Ge(110), with one F on each top Ge atom, etch step (*Ge)(*GeF)GeF2 + H2O(g) → (*Ge)GeF2(OH) + *GeHF (H2O breaking the Ge-Ge chain bond; once the site has reacted with 1 F2), 1.36 nm² cell by r²SCAN+rVV10 (remark: this method missed its lab check on barriers) -> E_act (adsorbed reactants → TS) 0.99 eV, transition state energy ETS referenced to the free reactants 0.20 eV, backward activation energy Ea,b 0.76 eV
hydroxylated α-cristobalite SiO2(101) (single silanols, 4.9 OH/nm²), reaction O-BF2* + H2O → O-BF(OH)* + HF (co-reactant's ligand exchange; following O-H* + BF3 → O-BF2* + HF; the grafted B is bonded to one O of the surface), in-plane supercell area of 1.63 nm² by HSE06-D3(BJ)//r²SCAN+rVV10 with a ωB97M-V cluster correction (remark: r2SCAN+rVV10 missed its lab check on barriers) -> E_act (adsorbed reactants → TS) 0.86 eV, transition state energy ETS referenced to the non-interacting reactants -0.05 eV, reverse barrier from the adsorbed products 0.37 eV, overall Ea (max. rise from any state to a later state, incl. desorption) 0.95 eV
Si(100)-2×1 fully terminated by H–Si–Si–H dimers, reaction Si-H* + AlMe2Cl → Si-Me* + AlHMeCl (ligand's swap with surface hydrogen), in-plane supercell area of 1.18 nm² by HSE06-D3(BJ)//r²SCAN+rVV10 (remark: not checked against measurements) -> E_act (adsorbed reactants → TS) 1.07 eV, transition state energy ETS referenced to the non-interacting reactants 0.36 eV, reverse barrier from the adsorbed products 1.00 eV, overall Ea (max. rise from any state to a later state, incl. desorption) 1.07 eV